Calculated properties

Calculations on the reaction Br(g) → Br(surface) on Rh(100) slab, initially bare, with Br surface coverage of 0.9 atoms per square nanometre (1.15 nm² cell) with r2SCAN+rVV10 (remark: this method missed its lab check; its electronic state is in doubt) yield an avg. reaction energy, zero to current coverage of -3.98 eV.
Calculations on the band of the symmetric N-C stretch of CH3 bonded to N (the lower in wavenumber of 2 such; one mode per cell) at the reacting site after the step Hf(NMe2)4 → Hf(NMe2)3* + NMe2* on bare AlN(10$\bar{1}$0) surface (0.9 nm² cell) with rev-vdW-DF2 (remark: the product may have lower forms) yield a mean length of the bonds involved in the stretch of 1.483 Å.
Calculations on an O atom (neighbours In at 2.10 Å (which has 5 O), In at 2.18 Å (5 O), In at 2.35 Å (5 O), In at 2.38 Å (5 O); 2.6 Å from the defect) at an O vacancy holding two H (charge 0; as two H on metals; the missing O was bonded to 4 In; nearest metals In at 2.2 Å, In at 2.2 Å, In at 2.2 Å, In at 2.4 Å and In at 3.7 Å) in In-Ga-O in the amorphous phase (In:Ga at. ratio 3:1) with LAK on r2SCAN geometries (remark: such values missed their lab check; a learned potential made the glass) yield a nuclear quadrupole coupling constant C_Q of ¹⁷O of -1.62 MHz and a quadrupolar asymmetry parameter η$_{Q}$ of 0.33.
With PBEsol on HSE06 geometries, we obtain for a Cl-for-O substitution adjacent to a N-for-O substitution in monoclinic zirconia (space group P2$_{1}$/c) (charge -1, spin 1/2, on the O site with 4 Zr at a mean 2.21 Å and the O site with 3 Zr at a mean 2.09 Å, about C1 symmetry, nucleus: Zr with 7 O at 2.06 to 2.30 Å, 5.56 Å from the atom with the most spin) (remark: hardly checked against measurements for such a metal; the orbital term is left out, and may be large; the isotropic part lacks core polarization) an axial hyperfine parameter b of ⁹¹Zr (defined by A∥ = a + 2b) of 0.46 MHz.
Calculations on Hf$_{0.5}$Zr$_{0.5}$O$_{2}$ in the tetragonal P42/nmc phase with 3.12% magnesium and 3.12% tungsten substitution on the cation sublattice (stress-free, one quasi-random Hf15Zr15MgWO64 cell) with HSE06 on r2SCAN+rVV10 geometries (remark: not checked against measurements) yield a HOMO energy relative to the polar Pca2_1 phase, anion-aligned of -0.16 eV and a conduction-band-minimum shift from the polar Pca21 phase's value, anion-aligned of 0.23 eV.
With optB88-vdW//rev-vdW-DF2, we obtain for the reaction SiH2Cl2* → SiHCl2* + H* on Si-terminated MnP-type RhSi(011) (axes b < a < c) precovered with 8.8 Cl per nm² (1.58 nm² cell) (remark: the same calculation in rev-vdW-DF2 missed its lab check on clean surfaces' barriers; it binds differently on the clean surface) a ΔΔE_TS (covered − clean, each vs. gas phase) of 1.00 eV.
Calculations on a bilayer of GaSe-type Ga2SeTe (Se-Ga-Ga-Te from the bottom) on SnSe2 sliding from AbC AccA to AbC BaaB stacking (sites lettered from the bottom, anions in capitals, strained to a common lattice) with r2SCAN+rVV10 (remark: not checked against measurements) yield an interlayer binding energy (in AbC AccA stacking) of 15.21 meV/Å², a per-cell sliding energy barrier out of AbC AccA stacking of 17.63 meV per unit cell, a sliding barrier per area out of AbC AccA stacking of 1.363 meV/Å² and an activation energy for interlayer sliding from AbC BaaB stacking of 15.65 meV per unit cell.
Calculations on the band of the Si-O stretch of O bonded to La and Si (the higher in wavenumber of 2 such; one mode per cell) at the reacting site before the step La-O-H* + HfCl4 → La-O-HfCl3* + HCl (earlier: LaCp3 binds at O-H and loses Cp as CpH, then H2O replaces the grafted group's Cp with OH, releasing CpH (twice)) on α-cristobalite SiO2(101) with 4.9 single silanols per nm² (1.6 nm² cell) with rev-vdW-DF2 (remark: not checked against measurements; other bonds also changed, which the equation doesn't show) yield a per-cell infrared absorption intensity for light polarized normal to the surface of 450 km/mol.
With PBEsol on r2SCAN geometries, we obtain for an extra iridium atom in H-free silicon oxycarbide glass containing 9% C (charge 0, mean over cells) (remark: not checked against measurements; the glass is a bond-switching model) an overall barrier to travel 10 Å from the most stable position of 2.47 eV.
Calculations on the gas-phase ion-pair formation e⁻ + IrCp(vtms) → Ir(vtms)⁺ (rearranged) + Cp⁻ + e⁻ (vtms: vinyltrimethylsilane) with r2SCAN-D4//ωB97X-D3(BJ) (remark: not checked against measurements) yield an E$_{th}$ (thermochemical, 0 K) of 8.15 eV.
With optB88-vdW//rev-vdW-DF2, we obtain for the reaction Si2Cl6* → SiCl2SiCl3* + Cl* on Si-terminated Mo3Si(110) precovered with 5.9 Br per nm² (1.35 nm² cell) (remark: the same calculation in rev-vdW-DF2 missed its lab check on clean surfaces' barriers; DFT didn't follow the whole path; it binds differently on the clean surface; the clean surface's value is doubtful) a ΔΔE_TS (covered − clean, each vs. gas phase) of 1.33 eV.
With TASK on r2SCAN geometries, we obtain for GaAs (F-43m) with 6.25% of the Ga atoms replaced by Hg (1.4×10²¹ cm⁻³) (periodic array of neutral dopants, at the undoped r2SCAN lattice, no spin-orbit coupling) (remark: the same calculation in HSE06 missed its lab check) a shift of the absorption edge to higher energy of 0.422 eV.
With DD-PBE0 on HSE06 geometries, we obtain for a Co-for-Si substitution in 3C-silicon carbide (space group F$\bar{4}$3m) (3C polytype, charge -1, spin 2, about D2d symmetry, nucleus: C with 4 Si at 1.87 to 1.89 Å, 4.77 Å from the atom with the most spin, mean of 8 alike) an isotropic ¹³C hyperfine coupling constant of 2.64 MHz, a dipolar part of the ¹³C hyperfine interaction, (A∥ − A$_{iso}$)/2 of 0.53 MHz and a Voronoi atomic spin population ρ of 0.016 electrons.
With DFT (r2SCAN), we obtain for Ru substituting for Cu at the (211) twin boundary in θ-CuAl$_{2}$ (substituting for Cu 0.5 Å from the boundary plane, one solute atom per 0.74 nm²) (remark: not checked against measurements) an energy of the segregated solute minus that of the solute on a substitutional site in bulk CuAl$_{2}$ of -0.23 eV.
Calculations on Sr on Hf's site next to Sr on Hf's site in HfZrO4 (space group Pc) (polar orthorhombic phase, Hf and Zr in alternate (001) planes, charge -1, spin 1/2, about C1 symmetry, nucleus: Sr with 8 O at 2.22 to 2.70 Å, part of the defect, 2.28 Å from the atom with the most spin) with r2SCAN on HSE06 geometries (remark: this charge is never the stable one; the isotropic part lacks core polarization) yield an isotropic HFC of ⁸⁷Sr of -26.7 MHz and a dipolar hyperfine coupling constant T of ⁸⁷Sr (A∥ = a$_{iso}$ + 2T) of -8.28 MHz.
Calculations on a single W adatom on bare rutile TiO2(110) (unreacted with the surface) with r2SCAN+rVV10 (remark: this method missed its lab check; rests on an intact structure that is metastable against reacting with the surface; depends on the slab's thickness) yield an adsorption energy relative to the isolated gas-phase atom (positive = exothermic) of 3.92 eV.
Calculations on the reaction Co(CO)2(NO)* → Co(CO)(NO)* + CO* on Co/Si-terminated CoSi2(110) with r2SCAN+rVV10//rev-vdW-DF2 (remark: this method puts whole depositions too far uphill) yield a Δ$_{r}$E for separately adsorbed species of -0.52 eV.
Calculations on Ir diffusion by exchange with a vacancy in hexagonal vanadium aluminum carbide (space group P6$_{3}$/mmc) (on Al's site, paired with a vacancy of Al) with PBEsol on r2SCAN geometries (remark: the same calculation in r2SCAN missed its lab check; diffusion in real samples may be far faster) yield an activation energy of diffusion with equilibrium vacancies, referenced to bulk Al of 4.14 eV.
With DFT (r2SCAN), we obtain for a Ga atom (neighbours O at 1.86, 1.88 and 1.91 Å; nearest metal Ga at 2.68 Å; 4.28 Å from the defect) with the most spin in its sphere at an O vacancy holding one H (charge 0; as H on metal; the missing O was bonded to 1 Ga and 3 Zn; nearest metals Zn at 1.5 Å, Ga at 2.0 Å, Zn at 2.5 Å, Ga at 3.1 Å and Zn at 3.1 Å) in non-crystalline In–Ga–Zn oxide with [In]:[Ga]:[Zn] = 1:3:6 (remark: a learned potential made the glass; this form is never the stable one in HSE06) a s-projected atomic spin population (PAW sphere) of 0.113 electrons, a p-projected spin density integrated over the atomic PAW sphere of 0.109 electrons and a d-projected spin population within the atomic PAW sphere of 0.005 electrons.
Calculations on a Ga atom (bonded to 4 O; 3.11 Å from the defect) (the lower in coupling of 2 such) at interstitial H (charge -1; as H on metal; nearest metals In at 1.7 Å, Ga at 2.5 Å, Ga at 3.1 Å, Ga at 3.1 Å and In at 3.2 Å) in amorphous In-Ga-Zn oxide (In:Ga:Zn = 1:2:1) with DFT (r2SCAN) (remark: such values missed their lab check; a learned potential made the glass; usually not the lowest form at this charge) yield a gallium-71 quadrupolar coupling C_Q of 14.1 MHz and a quadrupolar asymmetry parameter η$_{Q}$ of 0.57.
With hybrid DFT (HSE06), we obtain for a C-for-La substitution in hexagonal lanthanum oxide (net spin 1 μB at charge +2 and 0 μB at charge +1) (remark: the same atoms are lower as another defect; such barriers missed their lab check, and real ones can be far lower) a ΔE$_{b}$ for electron capture, q = +2 (classical, from potential energy curves along the configuration coordinate) of 1.08 eV.
With HSE06 on r2SCAN geometries, we obtain for a Zn atom (bonded to 4 O at 1.89 to 2.09 Å) in non-crystalline In–Ga–Zn oxide with [In]:[Ga]:[Zn] = 2:1:2 (defect-free, quenched sample 6) (remark: such values missed their lab check; a learned potential made the glass) a QCC C_Q for Zn-67 of 21.8 MHz.
With RPBE//rev-vdW-DF2, we obtain for the reaction Ru(dmbd)(CO)3* → Ru(CH3C(CH2)C(CH2)CH2)(CO)3* + H* on Al-terminated RuAl(100) precovered with 4.3 C2H5 per nm² (1.61 nm² cell, dmbd: 2,3-dimethylbutadiene) (remark: it binds differently on the clean surface) a ΔΔE_TS (covered − clean, each vs. gas phase) of 2.93 eV.
With DFT (r2SCAN), we obtain for R-3c α-Ga$_{2}$O$_{3}$ with 1.56% Hf_Ga (Hf concentration 6.5×10²⁰ cm⁻³) (periodic array of neutral dopants, at the undoped r2SCAN lattice) (remark: the same calculation in HSE06 missed its lab check) a relative shift in the optical (conductivity) effective mass caused by the spin–orbit interaction (undoped host, rigid-band model, matched electron concentration) of 0.0 %.
Calculations on a regular C-C bond with added NH near the interface of SiO2 on the polar faces of 4H-SiC (model 4) (1.1 Å into the 4H-SiC from interface 1, the Si face, (0001), of 4H-SiC against SiO2) with DFT (r2SCAN) (remark: one site in one model; a lower structure may be missing; the defect moves or rebonds away from this site; its depth differs with its charge; the same calculation in HSE06 missed its lab check) yield a position of the +1/0 charge transition level relative to the valence-band maximum of 4H-SiC of 0.33 eV.
Calculations on Re_Pd in a-Pd$_{80}$Si$_{20}$ (mean over sites) with PBEsol on r2SCAN geometries (remark: not checked against measurements; a learned potential made the glass) yield a substitutional energy with respect to bulk rhenium and bulk palladium of 1.84 eV.
With r2SCAN+rVV10, we obtain for a gain peak (mostly the C-H stretch of CH2 bonded to Al and C) in the infrared difference spectrum (after less before, reacting groups only, field normal to the surface, 20 cm-1 line width) of the step O-H* + AlEt3 → O-AlEt2* + C2H6 on hydroxylated monoclinic HfO$_{2}$($\bar{1}$11) with terminal and bridging OH densities of 2.3 and 2.3 nm⁻² respectively (1.3 nm² cell) (remark: not checked against measurements; the product may have lower forms) a per-cell gain in infrared absorption intensity, given as that of one equally tall line of 17 km/mol.
With DFT (LDA), we obtain for hexagonal AlN (layered, basal planes fixed flat) with site occupancies of 4.17% Si (cation) and 4.17% C (anion) (stress-free, one quasi-random Al46Si2C2N46 cell) (remark: not checked against measurements) an energy difference from the wurtzite phase, E − E$_{wurtzite}$ of 207.5 meV per formula unit.
Calculations on a Ta-for-Al substitution in B3 aluminum arsenide (neutral, 2 unpaired electrons) with PBEsol (partly with r2SCAN force constants) + T-matrix (remark: not checked against measurements; leaves out scattering by the defect's spin or reorientation) yield a ν$_{res}$, lowest resonant scattering frequency of phonons, sharp or broad, from phase shifts of 1.7 THz.
With hybrid DFT (HSE06), we obtain for antisite Ga on the As sublattice adjacent to a N-for-As substitution in zinc-blende gallium arsenide (space group F$\bar{4}$3m) (charge -1, spin 1/2, about C1 symmetry, nucleus: As with 4 Ga at 2.46 to 2.51 Å, 3.88 Å from the atom with the most spin) (remark: the isotropic part lacks core polarization; in a test radical the isotropic part was over 25% off the all-electron value) a smallest-magnitude principal value of the ⁷⁵As hyperfine tensor of 25.6 MHz, a ⁷⁵As principal hyperfine coupling constant of intermediate magnitude of 28.1 MHz and a ⁷⁵As A-tensor principal value A$_{3}$ (ordered by increasing magnitude) of 90.8 MHz.
Calculations on CH$_{3}$OH* dissociation into CH$_{3}$O* + H* on the Mo(321) surface at an acac coverage of 1.8 nm⁻² (1.67 nm² cell, acac: acetylacetonate) with rev-vdW-DF2 (remark: this method missed its lab check on clean surfaces' barriers; the layer has a lower arrangement that the search missed; the clean surface's cell may differ in width) yield a ΔΔE_TS (covered − clean, each vs. gas phase) of -0.01 eV.
With r2SCAN+rVV10, we obtain for a surface Ga atom (bonded to 3 N, and to Cl of the adsorbate; 1.9 Å below the adsorbate-free surface's top heavy atom) beside reacted SiMe3Cl (split into C3H10OSi (with OH from the slab, with no bond to the surface) and Cl (on Ga)) on GaN(0001), with OH on three in four of the top Ga atoms and H2O on the rest (coverage 0.95 per nm²) (remark: the slab has an unscreened polarization field; the surface is metastable, as it has a lower form; other products may be lower) a Ga-N bond distance of 1.94 Å and a length of the Ga-Cl bond to the adsorbed species of 2.20 Å.